Calculated properties

Mg2LiKSb2 (0001) surface in P-3m1 / r2SCAN / ionization potential (IP) 2.09 eV
TlBiSe2 in Fd-3m, (100) surface / r2SCAN+rVV10 / ionization potential (IP) 4.69 eV
SnHgCs2Te4 (110) surface in I-42m / r2SCAN+rVV10 / ionization potential (IP) 3.23 eV
CsFeO2 in Pnma, (101) surface / r2SCAN+U / ionization potential (IP) 2.98 eV
ZrZnCaS4 (110) surface in P4122 / r2SCAN / ionization potential (IP) 6.01 eV
AuTlS2 (010) surface in Cmcm / r2SCAN / ionization potential (IP) 4.39 eV
alpha-As2Te3 in C2/m, (100) surface / r2SCAN / ionization potential (IP) 4.87 eV
CdCa2O3 (001) surface in I4/mmm / r2SCAN+rVV10 / ionization potential (IP) 4.11 eV